- (21-30) 180° domain wall in wurtzite Zn0.583Mg0.417O, an IDB* with a kink every 2½ cells, whose step moves those kinks, one random arrangement of 216 sites: r²SCAN+rVV10 mean bond length of Zn (inside a domain) 1.973 Å, mean bond length of Mg (inside a domain) 1.962 Å, mean bond length of Zn (at the wall) 1.972 Å, mean bond length of Mg (at the wall) 1.960 Å
- HCO/Mo(321): rev-vdW-DF2 net Bader charge on the adsorbate -1.19 e, work function change on adsorption (one adsorbate per 1.11 nm²) 0.05 eV, highest harmonic wavenumber of the adsorbate 2939 cm-1
- YNiAl3 (Pnma), r2SCAN structure, axes b < a < c: r²SCAN + spin-orbit coupling + Boltzmann transport with a constant mean free path (remark: the same calculation in r2SCAN missed its lab check; so anisotropic that a polycrystal's value can lie far from the mean) apparent carrier density from the size of the mean Hall coefficient at 295 K 2.17 ×10²² cm⁻³, Hall mobility at 295 K per nm of mean free path 1.49 cm²/(V s)
- gas-phase dissociative ionization e⁻ + ZrCl3(NHMe) → ZrCl3 + NHMe⁺ (rearranged) + 2 e⁻: B2GP-PLYP-D3(BJ)//ωB97X-D3(BJ) (remark: not checked against measurements) thermochemical threshold energy at 0 K 10.08 eV
- unsupported ultrathin film of rutile-phase TiO2 (P42/mnm) consisting of 4 cation planes parallel to (110), 2×1 cell, with 2 NH3 taken up on each face per 38 Å² cell: r²SCAN on r²SCAN+rVV10 geometries (remark: not checked against measurements) surface energy (mean of both faces, relative to the crystal and free NH3 at 0 K) -0.04 J/m², energy change from the bare film (per NH3 taken up, negative if favorable) -0.754 eV
- vacuum-separated Hf0.5Zr0.5O2 (101) slab containing 8 cation planes and constructed from the non-centrosymmetric orthorhombic structure (space group Pca2_1), polar axis c, Hf and Zr in alternate planes, with 4 H2O taken up on each face per 37 Å² cell: r²SCAN+rVV10 (remark: not checked against measurements; includes the effect of the field from its faces' net charge; it may have no barrier to the lower form; only metastable) excess energy per surface area (mean of both faces, relative to the crystal and free H2O at 0 K) -0.322 J/m², energy relative to the bulk monoclinic (P21/c) phase and free H2O at 0 K -53.8 meV per cation, energy above the lowest structure found for this film 31 meV per cation
- OH-terminated amorphous SiO2 (4.1 OH nm⁻²), etch step (*O)3SiF + MeOH(g) → (*O)2SiF(OCH3) + *OH (MeOH breaking the Si-O back bond), at the Si that starts bonded to F at 1.58, O at 1.60, O at 1.61 and O at 1.63 Å, whose 1.63 Å bond breaks, 1.45 nm² cell: HSE06-D3(BJ)//r²SCAN+rVV10 with a CCSD(T) cluster correction (remark: not checked against measurements; one patch of a glass that a learned potential made; one site of one small amorphous model; the reference surface relaxed to a lower form; the surface is metastable, as it has a lower form) adsorption energy before reaction (negative if bound) -0.61 eV, reaction energy (from the separated reactants to the product) -1.11 eV
- Si adatom on the Y-terminated (010) surface of CrB-type YSi, ideal cut, lowest-energy termination: DFT (PBEsol) (remark: not checked against measurements; this ideal face wouldn't be stable in equilibrium) effective formation energy (against the bulk, stoichiometric crystal at 300 °C) -0.30 eV
- amorphous phase of InGaZnO4 (3 K/ps quench), In atom (bonded to 6 O; 2.61 Å from the defect) at interstitial H (charge +1; as a hydroxyl; nearest metals Zn at 2.4 Å, Zn at 2.5 Å, In at 2.6 Å, Ga at 2.9 Å and In at 3.0 Å): HSE06 on r²SCAN geometries (remark: such values missed their lab check, which had only other elements; a learned potential made the glass; includes a lasting rearrangement of the glass) quadrupole coupling C_Q of ¹¹⁵In 214 MHz
- cubic Fe (Im-3m), in tension along [111], other stresses relaxed: DFT (PBEsol) transverse strain (perpendicular to the load and to [1-10], at 15% tensile strain) -3.2 %, transverse strain (perpendicular to the load and to [1-10], at 17.5% tensile strain) -3.7 %, transverse strain (perpendicular to the load and to [1-10], at 20% tensile strain) -4.1 %, transverse strain (perpendicular to the load and to [1-10], at 22.5% tensile strain) -4.5 %
- the gas-phase reaction Zn(acac)2(AsH3) → Zn(acac)2 + AsH3, acac: acetylacetonato: ωB97M(2)//PBE0-D3(BJ) (remark: not checked against measurements; a ligand is only loosely held) bond dissociation enthalpy at 298 K 11.8 kJ/mol
- bare (0001)-oriented ruthenium surface, N atom (in C8H24N4Ta; bonded to 2 C and Ta, and to Ru of the surface; N-C 1.46 Å, N-Ta 2.32 Å, N-surface Ru 2.15 Å) of reacted Ta(NMe2)5 (split into C8H24N4Ta (on Ru) and C2H6N (on Ru)), coverage 0.99 per nm²: r²SCAN on r²SCAN+rVV10 geometries (remark: other products may be lower) Bader charge of N (ground state) -1.17 e, Bader charge of N (with the core hole, counting its charge) -1.17 e, adsorbate's gain of Bader electrons with the core hole (which overstates the charge transfer) 0.73
- gas-phase ion-pair formation e⁻ + WPhF5 → WPhF4⁺ + F⁻ + e⁻: B2GP-PLYP-D3(BJ)//ωB97X-D3(BJ) (remark: not checked against measurements) thermochemical threshold energy at 0 K 8.50 eV
- reaction IrO(Cp)* → IrO* + (Cp)* on Ir(211): harmonic transition-state theory on RPBE//rev-vdW-DF2 (remark: no saddle, as the path falls straight to the products) log10 of the forward rate constant in s⁻¹ (200 °C) 12.9, log10 of the forward rate constant in s⁻¹ (300 °C) 12.8, log10 of the forward rate constant in s⁻¹ (400 °C) 12.8, log10 of the backward rate constant in s⁻¹ (300 °C, per site at unit coverages) 2.0
- W (110), bare, reaction C5H7O2* + NH3 → Hacac + NH2* at a full inhibitor layer of acetylacetone (enol) (bound by Hacac → C5H7O2* + ½ H2; 2.7 per nm²), 1.48 nm² cell: optB88-vdW//r²SCAN+rVV10 (remark: r2SCAN+rVV10 missed its lab check on layers' densities and losses) activation barrier (from the adsorbed state) 0.90 eV, transition-state energy (relative to the separated reactants) 0.55 eV, reaction energy (from the separated reactants to the adsorbed products) 0.20 eV, reaction energy (from the separated reactants to the separated products) 1.70 eV, desorption energy of the gaseous product 1.50 eV
- reaction Sc(Me-amd)2* + H* → Sc(Me-amd)* + HMe-amd* on Al/Sc-terminated Al3Sc(111), HMe-amd: N,N'-dimethylacetamidine, Me-amd: N,N'-dimethylacetamidinate: optB88-vdW//rev-vdW-DF2 (remark: this method puts whole depositions too far uphill) reaction energy (each species adsorbed separately) 1.22 eV
- hexagonal GaN, F_{N}, charge +2, no free-carrier scattering, 1e20 defects/cm³: PBEsol (partly with r²SCAN force constants) + T-matrix and Boltzmann transport (remark: the same calculation in r2SCAN missed its lab check on dopants that give free carriers; the defect's scattering is probably a little low) mean phonon-defect scattering rate from the force-constant change alone (1 THz) 0.060 ns⁻¹, mean phonon-defect scattering rate from the force-constant change alone (1.5 THz) 0.37 ns⁻¹, mean phonon-defect scattering rate from the force-constant change alone (2 THz) 1.6 ns⁻¹, mean phonon-defect scattering rate from the force-constant change alone (3 THz) 57 ns⁻¹, mean phonon-defect scattering rate from the force-constant change alone (4 THz) 74 ns⁻¹, mean phonon-defect scattering rate from the force-constant change alone (6 THz) 60 ns⁻¹
- cubic Al (Fm-3m), N_{i}, most stable site, N next to 4 Al: r2SCAN meta-GGA shortest N-Al distance 1.86 Å, distance of N from the nearest ideal Al site 1.73 Å
- amorphous WO3 with 4.1 OH/nm² (model of the native oxide on W), bis(acetylacetonato)dioxomolybdenum adsorbed, 1.46 nm² cell, gas at 10 Pa: transition-state theory on optB88-vdW//r²SCAN+rVV10 (remark: not checked against measurements; one patch of a glass that a learned potential made) log10 of the equilibrium fractional coverage by the intact molecule, ignoring reactions (250 °C) -0.4
- As dangling bond with mixed Al/Ga/In back bonds (one of each) near the As-terminated In0.5Ga0.5As(001)/Al2O3 interface, 0.8 Å into the In0.5Ga0.5As from interface 2, the lower As-terminated (001) face of In0.5Ga0.5As against Al2O3: HSE06 hybrid DFT (remark: one site in one model; one charge is only metastable; the defect moves or rebonds away from this site; the carrier is trapped on other atoms nearby; this method failed its lab check on Si and SiC) transition level above valence band of In0.5Ga0.5As (+1/0) 0.60 eV
- bare TiN(100) surface, surface Ti atom (bonded to 5 N, and to N of the adsorbate; 0.1 Å below the adsorbate-free surface's top heavy atom) beside intact adsorbed NEt3, coverage 0.86 per nm²: r²SCAN ΔSCF on r²SCAN+rVV10 geometries (remark: its lab check passed, but had no case like this; its calibration, in a metal, may not carry over) core-level Ti 2p3/2 binding energy (from the Fermi level, calibrated to one measured line) 454.91 eV
- ligand-exchange pathway from WF6 + SiCl4 to WClF5 + SiCl3F in the gas phase: CCSD(T)//ωB97X-D3(BJ) (remark: not checked against measurements) reaction enthalpy at 298 K -17.9 kJ/mol
- orthorhombic Al-Ti compound Al2Ti (Cmmm), stoichiometric crystal, with the a axis shorter than b: r²SCAN + transition-state theory with r²SCAN vibrations (remark: this method missed its lab check on diffusion in compounds; uses lower magnetic states in which it wasn't relaxed; a lower path may exist) Arrhenius activation energy at 300 °C of the net-transport (not tracer) diffusivity of whole formula units (along a) 3.81 eV, log10 of the net-transport (not tracer) diffusivity of whole formula units in cm²/s at 100 °C (along a) -51.6, log10 of the net-transport (not tracer) diffusivity of whole formula units in cm²/s at 300 °C (along a) -33.7, log10 of the net-transport (not tracer) diffusivity of whole formula units in cm²/s at 400 °C (along a) -28.7, prefactor of the net-transport (not tracer) diffusivity of whole formula units (along a) 0.7 cm²/s, activation volume of the net-transport (not tracer) diffusivity of whole formula units (along a) 1.14 atomic volumes
- diamond cubic Si (Fd-3m), Sn on Si's site next to interstitial H, charge -1, C3v symmetry: RPBE at r²SCAN's lattice bond length H-Si (at the defect, 64-site cell, one k-point) 1.636 Å